compound  method  dopant-induced volume change ΔV [Å³]  residual energy after dopant removal [eV]  magnitude of the residual volume change ΔV_res after dopant removal [Å³]
substitutional Ga on Si site 5 (6 Ti and 3 Si neighbors) in the film of the amorphous Ti0.50Si0.50/Si contact (sample 2)  r2SCAN  0.517  0.00044  0.12
P_Ge at the a-Ti0.33(Si,Ge)0.67/Si0.5Ge0.5 contact (plane 2, site 3, 1 Ge + 3 Si neighbours, sample 3)  r2SCAN  -4.93  0.00066  0.29